Computed values

PBE+D3(BJ) gives LuLaTe6 [Amm2, #38] (-2.4% uniaxial strain along [100]) a lattice constant a of 4.204 Å, a lattice constant b of 4.392 Å, a lattice constant c of 25.56 Å, a density of 7.596 g/cm³, a mean distance to the nearest neighbour of 3.097 Å and a shortest distance from Lu to its first shell of neighbours of 3.123 Å.

PBE gives GeSi2O6 [C2, #5] (+2.4% uniaxial strain along [001]) a mean electron effective mass of 0.54 m_e.

optB88-vdW predicts that Hf3ZrTi2N6 [C2/m] has a volume of 11 Å³/atom.

PBEsol gives GaAlNAs [Cm, #8] (Cm order with 58% unlike pairs) a computed band gap of 0.0 eV.

PBE gives SnGeSi4 [P3m1, #156] (+1.5% uniaxial strain along [1-100], other dimensions held) (remark: without LO-TO splitting) a highest zone-center phonon frequency of 454 cm-1.

PBEsol predicts that Ti6GaAs [P-6m2, #187] has a density of states within about 0.2 eV of the Fermi level of 0.898 states/eV per atom.

WC predicts that Cs2NiO2 [I4/mmm, #139] has a largest spin moment on one atom of 1.240 μB.

PBEsol+SOC predicts that HgZrNSb [P3m1, #156] (on the lattice of HgTiNSb) has a mean Fermi velocity of 2.705 10⁵ m/s.

PBEsol predicts that W2MoO9 [Cmmm, #65] (+3.6% biaxial strain in the (001) plane) (remark: doubtful: the gap is so narrow that the bands may be inverted) has a mean electron effective mass of 0.22 m_e.

PBEsol gives S [C2/m, #12] (at 4.5 GPa) (remark: doubtful) a density of states within about 0.2 eV of the Fermi level of 0.176 states/eV per atom and an enthalpy relative to the P3221 structure of 225.3 meV/atom.

PET-OMAD-S (machine-learned potential) gives C11b HfPd2 (+2.4% biaxial strain in the (001) plane) a volume of 17 Å³/atom.

r2SCAN+D3(BJ) gives AlP2N3 [P3m1] a density of states within about 0.4 eV of the Fermi level of 0.122 states/eV per atom.

PBE predicts that CsGeI2Br [Pmmm] (at 2 GPa) has a longest distance from I to its first shell of neighbours of 2.998 Å and a change in volume of -9.136 %.

PBEsol predicts that LuGdO3 [P3m1, #156] (on the lattice of LaGdO3) has a mean distance to the nearest neighbour of 2.299 Å and a mean distance from the Lu site to its 7 nearest neighbours of 2.446 Å.

optB88-vdW predicts that Sr3SnZr2O9 [Cmmm] (at 12 GPa) has a hole mass (harmonic mean over directions) of 1.170 m_e.

r2SCAN+D3(BJ) predicts that TiWS2Se2 [P3m1] has a volume of 20 Å³/atom.